crystal, system, theory, remark, "Zn 1s binding energy shift without final-state effects, relative to the Zn average in the defect-free film [eV]", initial-state zinc 1s core-electron binding energy minus that of the same atom without the defect [eV]
amorphous InGaZnO4 generated with a cooling rate of 3 K/ps, "Zn atom (neighbours O at 1.90, 1.92, 1.95 and 2.12 Å; nearest metal Zn at 2.82 Å; 2.53 Å from the defect) at interstitial H (charge +1; as a hydroxyl; nearest metals Zn at 2.4 Å, Zn at 2.5 Å, In at 2.6 Å, Ga at 2.9 Å and In at 3.0 Å)", r2SCAN, "not checked against measurements; a learned potential made the glass; includes a lasting rearrangement of the glass; without the cell's charged background, about 0.2 eV higher per unit of positive charge; with the core hole its sign may differ", 0.30, 0.32